When O_i point defect near the interface of a-Al<sub>2</sub>O<sub>3</sub> on a-InGaZnO<sub>4</sub> (distance to interface 1 = 1.5 Å, in a-InGaZnO<sub>4</sub>, CN(O) = 1 at q = +2, CN(Al) = 1 and CN(Ga) = 1 at q = -2, E<sub>F</sub> - E<sub>VBM</sub>(a-InGaZnO<sub>4</sub>) = 0, μ referenced to O<sub>2</sub> molecules) is calculated with HISS (remark: one site in one model; not checked against measurements), the defect formation energy in charge state +2 is -2.02 eV and the defect formation energy in charge state 0 is 1.67 eV.
We ran HSE06 (relaxed in HSE06) on interstitial oxygen in amorphous indium gallium zinc oxide (In:Ga:Zn = 1:2:1) (at a site where it rests at charge 0 as a peroxide ion, with O bonded to Zn at 2.04 Å, Zn at 2.04 Å, Zn at 2.05 Å, and O bonded to Ga at 2.01 Å, In at 2.20 Å, Fermi level at the conduction band minimum, against ½O2) (remark: a learned potential made the glass; not checked against measurements, and a related check on crystals missed; one site in one model) and found that its formation energy in charge state 0 is 0.77 eV and its formation energy in charge state -1 is 0.12 eV.
We ran HISS on oxygen interstitial (O_i) in amorphous In-Zn oxide with In:Zn = 5:1 (site whose q = 0 relaxed structure is a peroxide, In–O distances 2.11 and 2.17 Å to one O and 2.12 and 2.16 Å to its partner, n-type limit with E<sub>F</sub> at the CBM, ½O<sub>2</sub> reservoir) (remark: a learned potential made the glass; not checked against measurements, and a related check on crystals missed; one site in one model; includes a lasting rearrangement of the glass) and found that its formation energy in charge state -2 is -1.34 eV.
We ran r2SCAN+rVV10//rev-vdW-DF2 on atomic N adsorbed on Si-terminated ZrSi2(021) (axes c < a < b) (remark: the same calculation in rev-vdW-DF2 missed its lab check) and found that its E<sub>form</sub> using NH<sub>3</sub> gas and H<sub>2</sub> gas as references is -0.27 eV.
We ran RPBE//rev-vdW-DF2 on AlH(N(CH3)2) adsorbed on Al-terminated γ-TiAl(110) (remark: the same calculation in rev-vdW-DF2 missed its lab check) and found that its E<sub>f</sub> (vs. Al(s), CH<sub>4</sub>(g), NH<sub>3</sub>(g), H<sub>2</sub>(g)) is 1.32 eV.
We ran optB88-vdW//rev-vdW-DF2 on COH on the Al/Co-terminated (110) surface of CoAl (remark: the same calculation in rev-vdW-DF2 missed its lab check) and found that its E<sub>form</sub> (ref. CH<sub>4</sub>(g), H<sub>2</sub>O(g), H<sub>2</sub>(g)) is 1.04 eV.
When Si(CH3)3 adsorbed on W(110) is calculated with RPBE//rev-vdW-DF2 (remark: the same calculation in rev-vdW-DF2 missed its lab check), the E<sub>form</sub> (ref. CH<sub>4</sub>(g), SiH<sub>4</sub>(g), H<sub>2</sub>(g)) is 0.84 eV.
We ran rev-vdW-DF2 on SiHI adsorbed on Co/Si-terminated CoSi(100) (remark: this method missed its lab check; a bond is so stretched that an adsorbate may be little more than its pieces) and found that its E<sub>form</sub> (ref. SiH<sub>4</sub>(g), HI(g), H<sub>2</sub>(g)) is -2.26 eV.
When N on O's site in amorphous InGaZnO4 (at an O site originally bonded to Ga at 1.85 Å, Ga at 1.86 Å, Zn at 2.11 Å, Fermi level at the conduction band minimum, against ½N2 and ½O2) is calculated with DFT (r2SCAN) (remark: a learned potential made the glass; not checked against measurements, and a related check on crystals missed; a single hole may be bound too weakly; one site in one model), the formation energy in charge state 0 is 4.44 eV.
When Al(CH<sub>3</sub>)<sub>2</sub> on the Al/Sc-terminated (111) surface of Al<sub>3</sub>Sc is calculated with optB88-vdW//rev-vdW-DF2 (remark: the same calculation in rev-vdW-DF2 missed its lab check), the formation energy, ΔE<sub>form</sub>, using solid Al, CH<sub>4</sub> gas and H<sub>2</sub> gas as references is 0.14 eV.
We ran RPBE//rev-vdW-DF2 on CH<sub>3</sub>C(CH<sub>2</sub>)N on the Ni/Si-terminated (111) surface of NiSi (remark: the same calculation in rev-vdW-DF2 missed its lab check) and found that its E<sub>form</sub> (ref. CH<sub>4</sub>(g), NH<sub>3</sub>(g), H<sub>2</sub>(g)) is 3.13 eV.
We ran DD-PBE0 on a-InGaZnO (In:Ga:Zn = 1:1:2) with one O atom replaced by N (O position, pre-defect bond distances (Å): 1.90 (Ga), 2.08 (Zn), 2.09 (In), 2.25 (Zn), E<sub>C</sub> − E<sub>F</sub> = 0, ref. ½N<sub>2</sub> and ½O<sub>2</sub>) (remark: a learned potential made the glass; not checked against measurements, and a related check on crystals missed; one site in one model) and found that its formation energy in charge state +1 is 6.57 eV and its formation energy in charge state -1 is 2.71 eV.
When SiHCl adsorbed on the Cu(111) surface is calculated with r2SCAN+rVV10//rev-vdW-DF2 (remark: the same calculation in rev-vdW-DF2 missed its lab check), the E<sub>form</sub> (ref. SiH<sub>4</sub>(g), HCl(g), H<sub>2</sub>(g)) is -1.28 eV.
We ran optB88-vdW//rev-vdW-DF2 on Al(CH<sub>3</sub>)F on the Al/Ni-terminated (110) surface of NiAl (remark: the same calculation in rev-vdW-DF2 missed its lab check) and found that its E<sub>f</sub> (vs. Al(s), CH<sub>4</sub>(g), HF(g), H<sub>2</sub>(g)) is -2.29 eV.
We ran optB88-vdW//rev-vdW-DF2 on adsorbed MoF<sub>2</sub> on Mo(110) with preadsorbed N at 8.0 atoms/nm² (surface cell area 1.12 nm²) (remark: the same calculation in rev-vdW-DF2 missed its lab check on clean surfaces; the surface itself rearranges) and found that its formation energy, ΔE<sub>form</sub>, using solid Mo, HF gas and H<sub>2</sub> gas as references is -2.18 eV and its change in adsorption energy relative to the clean surface (positive = weaker binding) is 0.00 eV.
We ran hybrid DFT (HSE06) on an intact O<sub>2</sub> molecule in the interstitial space of amorphous In–Ga–Zn oxide (In/Ga/Zn = 3/2/1) (vs. gas-phase O<sub>2</sub>, Fermi level set to the CB edge, site by a void, relaxed structure for q = 0: triplet O<sub>2</sub>, zero metal coordination on each O) (remark: a learned potential made the glass; not checked against measurements, and a related check on crystals missed; without dispersion; one site in one model) and found that its formation energy in charge state 0 is 0.46 eV and its formation energy in charge state -1 is 0.68 eV.